| Formula | Case | Functional | Remark | Harmonic wavenumber [1/cm] | Harmonic wavenumber after deuteration (H → D) [1/cm] |
|---|---|---|---|---|---|
| α-cristobalite SiO2(101) with 4.9 single silanols per nm² | band of the O-H stretch of weakly hydrogen-bonded OH bonded to Si (one mode per cell) at the reacting site before the step O-SiH3* + H2O → O-SiH2(OH)* + H2 (earlier: SiH3(NiPr2) binds at O-H and loses NiPr2 as HNiPr2), 1.6 nm² cell | r2SCAN+rVV10 | such values missed their lab check in r2SCAN+rVV10 | 3764 | 2742 |